With r²SCANh, we obtain for 3C-SiC a computed max. energy gap near EF of 2.317 eV and a computed ε(lowest unoccupied) − ε(highest occupied) of 2.317 eV. Measurements on SiC (F-43m) find a band gap of 2.39 eV (3C).

With PBE+D3, we obtain for a (110)-oriented film of BP (approximately 8 Å thick, with N on the outermost P sites) an ionization energy of 5.01 eV.

With r²SCAN+D3(BJ)-ATM, we obtain for a neutral Ge-site vacancy in ordered Ge₁.₅Si₁.₅N₄ (space group P-6) (simulation box of 42 atoms) a total spin magnetic moment of the cell of 4 μB and a maximum spin magnetic moment on a single atom of 0.675 μB.

Calculations on a (010) slab of YTaSi₂ (space group Pmc2₁) (5.3 Å thick film) with r2SCAN meta-GGA yield a D(E) averaged from about 0.2 eV below to about 0.2 eV above EF of 0.769 states/eV per atom.

With DFT (PBEsol), we obtain for H at the N position (site 3 of 3) in ordered Hf₀.₈Zr₀.₂N (space group C2/m) (1-in-15 replacement) a substitution energy E_sub of 3.15 eV.

With DFT-LDA, we obtain for Sn at the Nb position in ScNbIr₆B (space group F-43m) (1-in-4 replacement) (remark: doubtful: it includes the strain energy of another functional's geometry) a substitution energy E_sub of 1.47 eV.

With DFT (PBE), we obtain for neutral Te on the Ga site in a sheet of GaTe (+2.4% in-plane biaxial strain, 36-atom supercell) a workfunction of 4.58 eV.

Calculations on Bi at the Se position (site 2 of 3) in ZnCr₂O₂Se₂ (space group Cm) (1-in-8 replacement) with PBEsol+U (remark: doubtful: the moment doesn't fit the electron count, so bands are partly filled on this k-mesh) yield a total spin magnetic moment of the cell of 23.89 μB and a maximum spin magnetic moment on a single atom of 3.283 μB.

With PET-OMAD-S (machine-learned potential), we obtain for ordered In₀.₇₅Ga₀.₂₅As₀.₅Sb₀.₅ (space group Cm) a volume per atom of 29.8 Å³ per atom.

With DFT (PBE), we obtain for a (001) slab of BaSi (space group Cmcm) (4.1 Å thick film) a D(E) averaged from about 0.2 eV below to about 0.2 eV above EF of 1.132 states/eV per atom.

With DFT (PBE), we obtain for a (11-20) slab of In₃NAsSb (space group P3m1) (4.2 Å thick film) an electron affinity χ of 3.87 eV.

With DFT (PBEsol), we obtain for the (100) surface of perovskite BaZrS3 (space group Pnma) (14.2 Å film) an ionization energy of 5.96 eV.